With ωB97M-V//r²SCAN+rVV10, we obtain for the reaction O-[C3H9Si]* + GaCl3 → O-GaCl2* + [C3H9Si]Cl at a full inhibitor layer of (dimethylamino)trimethylsilane (bound by SiMe3(NMe2) + H* → SiC3H9* + C2H7N; 2.7 per nm²), less one molecule per cell, on a-Al2O3 (7.2 OH/nm²) (1.11 nm² cell) (remark: not checked against measurements; one patch of a glass that a learned potential made; the slab has a lower form) an apparent barrier (transition state vs. separated reactants) of -0.23 eV, an activation barrier from the adsorbed state of 1.98 eV, a reaction energy to the adsorbed products, relative to the separated reactants of -0.44 eV and a ΔE, separated reactants → separated products of -0.14 eV. With optB88-vdW//r²SCAN+rVV10, we obtain for the reaction O-[C3H9Si]* + MoO2Br2 → O-MoO2Br* + [C3H9Si]Br at a full inhibitor layer of (dimethylamino)trimethylsilane (bound by SiMe3(NMe2) + H* → SiC3H9* + C2H7N; 2.8 per nm²), less one molecule per cell, on a-SiO2 (4.1 OH/nm²) (1.45 nm² cell) (remark: not checked against measurements; one patch of a glass that a learned potential made; the slab has a lower form) an apparent barrier (transition state vs. separated reactants) of 1.02 eV, an activation barrier from the adsorbed state of 1.71 eV, a reaction energy to the adsorbed products, relative to the separated reactants of -0.27 eV and a ΔE, separated reactants → separated products of 0.55 eV.